Simulation summary

Compound	Symmetry	System	Theory	Remark	Result
α-quartz SiO2	-	Pd(Si) center, total spin moment of 1 μB in the -1 charge state and 0 μB in the -2 charge state, with a metastable structure in the -2 charge state	r²SCAN	a lower electronic state was found; one vibration describes it poorly; a lower state was found; such barriers missed their lab check, and real ones can be far lower	Marcus capture barrier (hole capture at charge -2) 2.28 eV
baddeleyite-type HfO2	-	S(O) center, 3-coordinate O site, mean O–Hf bond length 2.08 Å, spin-only moments 1 μB (charge +3) and 0 μB (charge +2)	HISS	it has rearranged away from the named sites; one charge is never the lowest (negative U); such barriers missed their lab check, and real ones can be far lower	Marcus capture barrier (electron capture at charge +3) 2.31 eV
alpha-Al2O3	R-3c, #167	P(Al) center, net magnetization 0 μB (q = 0), 1 μB (q = -1)	HISS	other motions may carry the capture; from an extrapolated curve; such barriers missed their lab check, and real ones can be far lower	Marcus capture barrier (hole capture at charge -1) 0.78 eV
hexagonal GaN	-	V(Ga) center, net magnetization 3 μB (q = 0), 2 μB (q = -1)	DD-r²SCAN	the spin is unsure; the carrier changes its orbital on the way; such barriers missed their lab check, and real ones can be far lower	Marcus capture barrier (electron capture at charge 0) 0.98 eV
diamond cubic Si	-	(C(i) + Ga(Si)) complex, total spin moment of 0 μB in the +1 charge state and 1 μB in the 0 charge state, with a metastable structure in the 0 charge state	r²SCAN	it has rearranged away from the named sites; other motions may carry the capture; one vibration describes it poorly; the carrier changes its orbital on the way; from an extrapolated curve; such barriers missed their lab check, and real ones can be far lower	Marcus capture barrier (hole capture at charge 0) 0.02 eV
beta-Si3N4	-	Ga(Si) center, net magnetization 1 μB (q = 0), 0 μB (q = -1)	HISS	such barriers missed their lab check, and real ones can be far lower	Marcus capture barrier (hole capture at charge -1) 0.00 eV
4H-SiC	P63mc, #186	Ir(i) center, net magnetization 0 μB (q = +3), 1 μB (q = +2)	DD-r²SCAN	one charge is never the lowest (negative U); such barriers missed their lab check, and real ones can be far lower	Marcus capture barrier (electron capture at charge +3) 1.43 eV; classical capture barrier from the configuration-coordinate curves (hole capture at charge +2) 0.25 eV; Marcus capture barrier (hole capture at charge +2) 0.43 eV
diamond-cubic Ge	Fd-3m, #227	V(Ge) center, net magnetization 2 μB (q = -2), 1 μB (q = -3)	HISS	the spin is unsure; such barriers missed their lab check, and real ones can be far lower	Marcus capture barrier (electron capture at charge -2) 0.08 eV; Marcus capture barrier (hole capture at charge -3) 1.18 eV
HfZrO4	Pc, #7	W(Hf) center, net magnetization 2 μB (q = -2), 1 μB (q = -3)	r²SCAN	one charge is never the lowest (negative U); from an extrapolated curve; such barriers missed their lab check, and real ones can be far lower	Marcus capture barrier (electron capture at charge -2) 0.14 eV
monoclinic ZrO2	P21/c	Os on Zr's site, net spin 0 μB at charge -2 and 1 μB at charge -3, in a metastable form at charge -2	r²SCAN	a lower electronic state was found; one charge is never the lowest (negative U); the host also self-traps holes; such barriers missed their lab check, and real ones can be far lower	Marcus capture barrier (hole capture at charge -3) 1.29 eV
bixbyite In2O3	Ia-3, #206	Li(In) center, 6-coordinate In site, mean In–O bond length 2.19 Å, spin-only moments 1 μB (charge +1) and 0 μB (charge 0)	DD-r²SCAN	the same atoms are lower as another defect; the carrier changes its orbital on the way; the host also self-traps holes; such barriers missed their lab check, and real ones can be far lower	Marcus capture barrier (hole capture at charge 0) 0.00 eV
zinc-blende SiGe	F-43m	interstitial Si, an ordered alloy, net spin 1 μB at charge +1 and 0 μB at charge 0	HSE	one charge is never the lowest (negative U); one vibration describes it poorly; such barriers missed their lab check, and real ones can be far lower	Marcus capture barrier (electron capture at charge +1) 0.30 eV; classical capture barrier from the configuration-coordinate curves (hole capture at charge 0) 0.05 eV; Marcus capture barrier (hole capture at charge 0) 0.04 eV
hafnon (HfSiO4)	-	V(O) center, net magnetization 0 μB (q = 0), 1 μB (q = -1)	HSE	one charge is never the lowest (negative U); the carrier changes its orbital on the way; such barriers missed their lab check, and real ones can be far lower	Marcus capture barrier (electron capture at charge 0) 0.04 eV
monoclinic Ga2O3	-	C(i) center, net magnetization 0 μB (q = +4), 1 μB (q = +3)	r²SCAN	one charge is never the lowest (negative U); the host also self-traps holes; from an extrapolated curve; such barriers missed their lab check, and real ones can be far lower	Marcus capture barrier (hole capture at charge +3) 0.01 eV
InGaZnO4	P2/m, #10	(V(O) + Li(Zn)) complex, with an ordered cation distribution, O site with local environment 3 In + 1 Zn, mean neighbour distance 2.12 Å, net spin moment 0 μB when the charge is +1 and 1 μB when it is 0, in a metastable geometry when it is +1	HISS	one charge is never the lowest (negative U); from an extrapolated curve; such barriers missed their lab check, and real ones can be far lower	Marcus capture barrier (electron capture at charge +1) 0.09 eV; Marcus capture barrier (hole capture at charge 0) 1.46 eV
cubic InP	F-43m, #216	Ga(P) center, net magnetization 3 μB (q = +1), 2 μB (q = 0)	r²SCAN	the same atoms are lower as another defect; the spin is unsure; such barriers missed their lab check, and real ones can be far lower	Marcus capture barrier (electron capture at charge +1) 0.35 eV; classical capture barrier from the configuration-coordinate curves (hole capture at charge 0) 0.00 eV; Marcus capture barrier (hole capture at charge 0) 0.00 eV